PBEsol on HSE06 geometries run on orthorhombic HfO2 (Pca2_1), nitrogen-fluorine pair (N_O–F_O), charge +1, spin 1/2, on the O site with 3 Hf at a mean 2.10 Å and the O site with 3 Hf at a mean 2.10 Å, about C1 symmetry, nucleus: Hf with 5 O at 2.03 to 2.20 Å, 1 N at 2.16 Å and 1 F at 2.34 Å, 2.16 Å from the atom with the most spin (remark: the electron may be partly the host's own; the isotropic part lacks core polarization) finished: isotropic component of the ¹⁷⁷Hf hyperfine tensor = -13.7 MHz, ¹⁷⁷Hf anisotropic hyperfine parameter b (A∥ = a + 2b) = -0.62 MHz